Formula  Space group  System  Functional  Defect formation enthalpy ΔH_f [eV]
GaN4Sc2Y  #47  neutral Sc vacancy, 32 atoms per supercell, pure elements as reference  DFT-PBEsol  9.10
LuO7ScSi2  #5  neutral H interstitial, 33 atoms per supercell, pure elements as reference  DFT-PBEsol  2.68